| Crystal | Space group | Functional | Volume-normalised absorption cross-section of a small spherical particle in water over 400–700 nm [μm²/μm³] | Volume-normalised absorption cross-section of a small spherical particle in water over 700–1350 nm [μm²/μm³] |
|---|---|---|---|---|
| ordered MgIn4.5Ga0.5 | #123 | r²SCAN | 3.3 | 0.79 |
| La4S7 | #121 | r²SCAN | 3.8 | 19 |